Simulation summary

When a surface Rh atom (bonded to 9 Rh, and to F of the adsorbate; level with the adsorbate-free surface's top heavy atom; one of 5 alike) beside the adsorbed product of the step WF6 → WF5* + F* on pristine rhodium (111) substrate (θ = 1.01 nm⁻²) is calculated with r2SCAN ΔSCF on r2SCAN+rVV10 geometries (remark: its lab check passed, but had no case like this; the product may have lower forms), the E$_{B}$(Rh 3d5/2) (E$_{F}$ = 0, calibrated to one experimental line) is 306.87 eV, the XPS chemical shift of Rh 3d5/2 from the substrate component is -0.35 eV, the Rh 3d5/2 CLS in the initial-state approximation, relative to the substrate peak is -0.38 eV and the final-state relaxation term in BE(Rh 3d5/2) − BE(substrate Rh 3d5/2) is 0.03 eV.